## Hf-Ag compound HfAg5 (P4/mmm, No. 123)
HSE results
calculated energy band gap: 0.0 eV